{"formula": "(11-20) hexagonal CoNi surface", "sg": "#187", "case": "3.7 Å film", "xc": "BEEF-vdW", "electronic DOS in a window of about ±0.2 eV centered on the Fermi energy [states/eV per atom]": 1.779, "degree of spin polarisation around E_F [%]": -80.60, "maximum local spin moment [Bohr magnetons]": 1.957}
{"formula": "cubic TiTaMn4", "sg": "#216", "xc": "MS0", "remark": "doubtful", "electronic DOS in a window of about ±0.4 eV centered on the Fermi energy [states/eV per atom]": 0.879, "degree of spin polarisation around E_F [%]": 34.85, "maximum local spin moment [Bohr magnetons]": 1.639}
{"formula": "(11-20) trigonal Cs2PbF6 surface", "sg": "#164", "case": "12.8 Å film", "xc": "HSEsol", "electron affinity χ [eV]": 3.9}
{"formula": "In3Ga2Te5", "sg": "C2/m", "xc": "HSE06", "calculated bandgap energy [eV]": 0.0}